Calculated properties

r2SCAN+rVV10 run on rhombohedral Cs2SnNb6Cl18 (space group #148) finished: Nb 4d-band center vs. VBM (occupied states) = -3.10 eV, n(Cl 3p) per atom summed over filled states = 5.4, Cl 3p-band center vs. VBM (occupied states) = -4.31 eV
r2SCAN+rVV10 run on orthorhombic BiSCl (space group #62) finished: Cl 3p-band center vs. VBM (occupied states) = -2.19 eV
r2SCAN+rVV10 run on C13H21Cl2Ir (space group P-1) finished: Cl 3p-band center vs. VBM (occupied states) = -2.43 eV
r2SCAN+rVV10 run on triclinic LiGeTe2 (space group #2) finished: Te 5p-band center vs. VBM (occupied states) = -2.14 eV
r2SCAN+rVV10 run on rhombohedral Pt3TeS8 (space group #166) finished: S 3p-band center vs. VBM (occupied states) = -3.98 eV
r2SCAN+rVV10 run on orthorhombic K2LiInP2 (space group #72) finished: P 3p-band center vs. VBM (occupied states) = -1.52 eV
DFT (r2SCAN) run on rhombohedral Ag3AsSe3 (space group #161) finished: Se 4p-band center vs. VBM (occupied states) = -3.45 eV
r2SCAN+U+rVV10 run on triclinic TlMoH2Br8 (space group #2) finished: H 1s-band center vs. VBM (occupied states) = -6.09 eV, n(Br 4p) per atom summed over filled states = 5.2, Br 4p-band center vs. VBM (occupied states) = -2.55 eV
r2SCAN+rVV10 run on monoclinic Cs2Cu2US4 (space group #12) finished: U 5f-band center vs. VBM (occupied states) = -0.98 eV, n(S 3p) per atom summed over filled states = 4.8, S 3p-band center vs. VBM (occupied states) = -3.73 eV
r2SCAN+rVV10 run on monoclinic Ba2Cu2PaSe5 (space group #12) finished: Pa 5f-band center vs. VBM (occupied states) = -0.99 eV, n(Se 4p) per atom summed over filled states = 4.9, Se 4p-band center vs. VBM (occupied states) = -3.42 eV
r2SCAN+rVV10 run on monoclinic K3Ca2UTe6 (space group #12) finished: Te 5s-band center vs. VBM (occupied states) = -9.51 eV, n(Te 5p) per atom summed over filled states = 4.9, Te 5p-band center vs. VBM (occupied states) = -1.06 eV
r2SCAN+rVV10 run on triclinic Cs4In2S5 (space group #2) finished: S 3p-band center vs. VBM (occupied states) = -1.18 eV
r2SCAN+rVV10 run on rhombohedral Cs4NaPa3Se8 (space group #166) finished: Se 4p-band center vs. VBM (occupied states) = -3.36 eV
r2SCAN+rVV10 run on orthorhombic TlH2SCl (space group #51) finished: S 3p-band center vs. VBM (occupied states) = -3.24 eV, n(Cl 3p) per atom summed over filled states = 5.5, Cl 3p-band center vs. VBM (occupied states) = -1.90 eV
r2SCAN+rVV10 run on rhombohedral Tl3Dy3HfS8 (space group #166) finished: S 3p-band center vs. VBM (occupied states) = -2.61 eV
r2SCAN+rVV10 run on monoclinic Na3ScSb2Te6 (space group #12) finished: Te 5s-band center vs. VBM (occupied states) = -10.81 eV, n(Te 5p) per atom summed over filled states = 4.7, Te 5p-band center vs. VBM (occupied states) = -2.23 eV